First-principles data

According to HSE06 (relaxed in HSE06), interstitial O in non-crystalline Ga-Zn oxide of metal ratio Ga:Zn = 1:1 (site adopting a peroxide structure at charge 0, where one O sits 1.92 and 1.93 Å from two Ga and the other 2.04 and 2.13 Å from two Zn) (remark: a learned potential made the glass; not checked against measurements, and a related check on crystals missed; one site in one model; may include the glass's own relaxation; includes a lasting rearrangement of the glass; a lower form of another sort isn't counted) has a (-1/-2) level's depth below the conduction band minimum of 2.05 eV and a (-1/-2) level relative to the valence band maximum of 0.81 eV.